DFT results

Cd₃HgS₄ (P3m1, No. 156) by DFT (r2SCAN) (remark: without LO-TO splitting) -> ω_max(Γ) 293 1/cm
LaAu₅Zn (I4̄m2, No. 119) by HSE12s+SOC -> average DOS within approximately ±0.2 eV of the Fermi level 0.331 states/eV per atom
Y₂Ni₂GeSi (P6̄m2, No. 187) by hybrid DFT (HSE06) -> average DOS within approximately ±0.2 eV of the Fermi level 0.496 states/eV per atom
Lu₂HfO₅ (C2/c, No. 15) by hybrid DFT (HSE06) -> lowest q = 0 optical phonon frequency ν_opt (minus sign if imaginary) 85.16 1/cm
TiGe (Imm2, No. 44), on the lattice of SnGe by DFT (PBEsol) (remark: without LO-TO splitting) -> ω_max(Γ) 326 1/cm
Mg₂HgI₄ (R3̄m, No. 166) by DFT-LDA -> lowest q = 0 optical phonon frequency ν_opt (minus sign if imaginary) 19.83 1/cm
MgCd₃STe₃ (P3m1, No. 156) by MACE-MPA-0 (machine-learned potential) -> formation energy per atom -0.6 eV/atom
Ag₂PtF₆ (R3̄, No. 148) by r2SCAN+SOC (remark: doubtful) -> electron band mass 4.06 mₑ
In₅Al₂P₄As₃ (R3m, No. 160), +1.6% biaxial strain in the (0001) plane by DFT (r2SCAN) -> volume per atom 26 Å³/atom
CdHgSe₂ (P4/mmm, No. 123) by DFT (r2SCAN) -> average DOS within approximately ±0.2 eV of the Fermi level 0.300 states/eV per atom, average Fermi velocity 5.447 10⁵ m/s
ZnAl₂B₆ (P6/mmm, No. 191) by optB86b-vdW -> volume per atom 9 Å³/atom
MgCd₂HgS₄ (Pm, No. 6) by DFT (r2SCAN) -> ε(0) 10